At the r²SCAN+U level, AgNiRuF6 (space group P-31c) shows a highest phonon frequency of 542 cm-1, a highest longitudinal phonon frequency at gamma of 542 cm-1, a mean phonon frequency of 258 cm-1, a Debye temperature of the mean phonon frequency of 496 K, a widest phonon gap of 27 cm-1 and a zero point energy of 48.1 meV/atom. According to DFT-r2SCAN, strontium sulfate (space group P6422, No. 181) has a highest phonon frequency of 1216 cm-1, a highest longitudinal phonon frequency at gamma of 1216 cm-1, a mean phonon frequency of 472 cm-1, a Debye temperature of the mean phonon frequency of 905 K, a widest phonon gap of 337 cm-1 and a zero point energy of 87.7 meV/atom. At the DFT-r2SCAN level, PdZn2O4 (space group P4122, No. 91) shows a highest phonon frequency of 656 cm-1, a highest longitudinal phonon frequency at gamma of 645 cm-1, a mean phonon frequency of 355 cm-1, a Debye temperature of the mean phonon frequency of 681 K, a widest phonon gap of 22 cm-1 and a zero point energy of 66.1 meV/atom. According to r²SCAN+U+rVV10, vanadium(II) bromide (space group P-3m1, No. 164) has a highest phonon frequency of 268 cm-1, a mean phonon frequency of 149 cm-1, a Debye temperature of the mean phonon frequency of 286 K, a widest phonon gap of 52 cm-1, a zero point energy of 27.7 meV/atom and an isochoric specific heat at 298 K of 0.338 J/(g K). At the DFT-r2SCAN level, AgScSe2O8 (space group C2/m, No. 12) shows a highest phonon frequency of 964 cm-1, a highest longitudinal phonon frequency at gamma of 964 cm-1, a mean phonon frequency of 376 cm-1, a Debye temperature of the mean phonon frequency of 721 K, a widest phonon gap of 278 cm-1 and a zero point energy of 69.9 meV/atom. At the DFT-r2SCAN level, terbium titanate (space group Fd-3m, No. 227) shows a highest phonon frequency of 807 cm-1, a mean phonon frequency of 339 cm-1, a Debye temperature of the mean phonon frequency of 650 K, a widest phonon gap of 88 cm-1, a zero point energy of 63.0 meV/atom and an isochoric specific heat at 298 K of 0.407 J/(g K). At the DFT-r2SCAN level, strontium scandate (space group Fd-3m, No. 227) shows a highest phonon frequency of 646 cm-1, a highest longitudinal phonon frequency at gamma of 646 cm-1, a mean phonon frequency of 329 cm-1, a Debye temperature of the mean phonon frequency of 631 K, a widest phonon gap of 22 cm-1 and a zero point energy of 61.2 meV/atom. At the r²SCAN+rVV10 level, Lu2Se3 (space group Fddd) shows a highest phonon frequency of 224 cm-1, a highest longitudinal phonon frequency at gamma of 224 cm-1, a mean phonon frequency of 130 cm-1, a Debye temperature of the mean phonon frequency of 249 K, a widest phonon gap of 0 cm-1 and a zero point energy of 24.1 meV/atom. At the r²SCAN+U level, SnCrBiO6 (space group P42nm, No. 102) (remark: may be too low, without LO-TO splitting) shows a highest phonon frequency of 733 cm-1. At the r²SCAN+rVV10 level, Ca2KCsSb2 (space group P4mm, No. 99) shows a highest phonon frequency of 234 cm-1, a highest longitudinal phonon frequency at gamma of 204 cm-1, a mean phonon frequency of 105 cm-1, a Debye temperature of the mean phonon frequency of 202 K, a widest phonon gap of 15 cm-1 and a zero point energy of 19.6 meV/atom. According to r²SCAN+rVV10, CsYSeO3Cl2 (space group P21/c, No. 14) has a highest phonon frequency of 869 cm-1, a highest longitudinal phonon frequency at gamma of 869 cm-1, a mean phonon frequency of 257 cm-1, a Debye temperature of the mean phonon frequency of 493 K, a widest phonon gap of 140 cm-1 and a zero point energy of 47.8 meV/atom. According to r²SCAN+rVV10, BaN2H6Br2 (space group R-3m, No. 166) has a highest phonon frequency of 3494 cm-1, a highest longitudinal phonon frequency at gamma of 3492 cm-1, a mean phonon frequency of 1028 cm-1, a Debye temperature of the mean phonon frequency of 1971 K, a widest phonon gap of 1677 cm-1 and a zero point energy of 191.1 meV/atom. At the DFT-r2SCAN level, AgCd2GaS4 (space group I-42m) shows a highest phonon frequency of 362 cm-1, a highest longitudinal phonon frequency at gamma of 362 cm-1, a mean phonon frequency of 183 cm-1, a Debye temperature of the mean phonon frequency of 352 K, a widest phonon gap of 40 cm-1 and a zero point energy of 34.1 meV/atom. According to r²SCAN+rVV10, thulium oxyiodide (space group P4/nmm, No. 129) has a highest phonon frequency of 619 cm-1, a highest longitudinal phonon frequency at gamma of 575 cm-1, a mean phonon frequency of 225 cm-1, a Debye temperature of the mean phonon frequency of 432 K, a widest phonon gap of 158 cm-1 and a zero point energy of 41.9 meV/atom. According to r²SCAN+U, MoVF6 (space group R-3, No. 148) has a highest phonon frequency of 647 cm-1, a highest longitudinal phonon frequency at gamma of 647 cm-1, a mean phonon frequency of 299 cm-1, a Debye temperature of the mean phonon frequency of 574 K, a widest phonon gap of 39 cm-1 and a zero point energy of 55.7 meV/atom. At the r²SCAN+rVV10 level, LaBa3S4 (space group P2/c, No. 13) shows a highest phonon frequency of 241 cm-1, a mean phonon frequency of 144 cm-1, a Debye temperature of the mean phonon frequency of 276 K, a widest phonon gap of 34 cm-1, a zero point energy of 26.8 meV/atom and an isochoric specific heat at 298 K of 0.280 J/(g K). At the DFT-r2SCAN level, SnMgCa (space group Pnma, No. 62) (remark: may be too low, without LO-TO splitting) shows a highest phonon frequency of 259 cm-1. According to DFT-r2SCAN, BaGeV2O8 (space group P-3, No. 147) has a highest phonon frequency of 999 cm-1, a highest longitudinal phonon frequency at gamma of 975 cm-1, a mean phonon frequency of 399 cm-1, a Debye temperature of the mean phonon frequency of 766 K, a widest phonon gap of 246 cm-1 and a zero point energy of 74.3 meV/atom. According to r²SCAN+U, BaMoP2O8 (space group P-1, No. 2) has a highest phonon frequency of 1179 cm-1. According to DFT-r2SCAN, CoYGe (space group Pnma, No. 62) has a highest phonon frequency of 244 cm-1, a mean phonon frequency of 162 cm-1, a Debye temperature of the mean phonon frequency of 310 K, a widest phonon gap of 0 cm-1, a zero point energy of 30.0 meV/atom and an isochoric specific heat at 298 K of 0.322 J/(g K). At the DFT-r2SCAN level, Ca3MoO6 (space group R-3) shows a highest phonon frequency of 783 cm-1, a mean phonon frequency of 345 cm-1, a Debye temperature of the mean phonon frequency of 662 K, a widest phonon gap of 32 cm-1, a zero point energy of 64.2 meV/atom and an isochoric specific heat at 298 K of 0.625 J/(g K). According to r²SCAN+rVV10, germanium monosulfide (space group P63mc, No. 186) has a highest phonon frequency of 380 cm-1, a highest longitudinal phonon frequency at gamma of 380 cm-1, a mean phonon frequency of 186 cm-1, a Debye temperature of the mean phonon frequency of 357 K, a widest phonon gap of 98 cm-1 and a zero point energy of 34.6 meV/atom. At the DFT-r2SCAN level, Cu3AsO4 (space group P-43m) (remark: has imaginary modes; may be too low, without LO-TO splitting) shows a highest phonon frequency of 726 cm-1. At the DFT-r2SCAN level, Al4InCuS8 (space group R3m, No. 160) shows a highest phonon frequency of 464 cm-1, a highest longitudinal phonon frequency at gamma of 459 cm-1, a mean phonon frequency of 252 cm-1, a Debye temperature of the mean phonon frequency of 484 K, a widest phonon gap of 0 cm-1 and a zero point energy of 46.9 meV/atom. According to DFT-r2SCAN, Eu2BN2Br (space group R-3m, No. 166) (remark: may be too low, without LO-TO splitting) has a highest phonon frequency of 1757 cm-1. According to r²SCAN+rVV10, CdZnTeSe (space group Cc) has a highest phonon frequency of 229 cm-1, a highest longitudinal phonon frequency at gamma of 229 cm-1, a mean phonon frequency of 126 cm-1, a Debye temperature of the mean phonon frequency of 242 K, a widest phonon gap of 0 cm-1 and a zero point energy of 23.5 meV/atom. At the r²SCAN+U level, SnMn2PbO8 (space group Cmmm, No. 65) shows a highest phonon frequency of 772 cm-1, a mean phonon frequency of 381 cm-1, a Debye temperature of the mean phonon frequency of 731 K, a widest phonon gap of 0 cm-1, a zero point energy of 70.9 meV/atom and an isochoric specific heat at 298 K of 0.394 J/(g K). According to r²SCAN+rVV10, SnNa8Sb4 (space group Fd-3m, No. 227) has a highest phonon frequency of 204 cm-1, a highest longitudinal phonon frequency at gamma of 204 cm-1, a mean phonon frequency of 120 cm-1, a Debye temperature of the mean phonon frequency of 229 K, a widest phonon gap of 0 cm-1 and a zero point energy of 22.2 meV/atom. According to DFT-r2SCAN, LaCr4Al8 (space group I4/mmm) has a highest phonon frequency of 383 cm-1, a mean phonon frequency of 227 cm-1, a Debye temperature of the mean phonon frequency of 436 K, a widest phonon gap of 0 cm-1, a zero point energy of 42.3 meV/atom and an isochoric specific heat at 298 K of 0.518 J/(g K). At the DFT-r2SCAN level, Fe2Ta (space group P63/mmc, No. 194) shows a highest phonon frequency of 393 cm-1, a mean phonon frequency of 195 cm-1, a Debye temperature of the mean phonon frequency of 375 K, a widest phonon gap of 0 cm-1, a zero point energy of 36.3 meV/atom and an isochoric specific heat at 298 K of 0.235 J/(g K). At the r²SCAN+U level, TiPdNi2O6 (space group R3, No. 146) shows a highest phonon frequency of 724 cm-1, a highest longitudinal phonon frequency at gamma of 709 cm-1, a mean phonon frequency of 369 cm-1, a Debye temperature of the mean phonon frequency of 708 K, a widest phonon gap of 35 cm-1 and a zero point energy of 68.7 meV/atom. At the DFT-r2SCAN level, dolomite calcium magnesium carbonate (space group R-3, No. 148) shows a highest phonon frequency of 1585 cm-1, a highest longitudinal phonon frequency at gamma of 1585 cm-1, a mean phonon frequency of 572 cm-1, a Debye temperature of the mean phonon frequency of 1096 K, a widest phonon gap of 322 cm-1 and a zero point energy of 106.3 meV/atom. In experiments on it, the Debye temperature is 602.5 K (single crystal, 298 K, from elastic constants, Hill average from single-crystal elastic constants, ultrasonic pulse).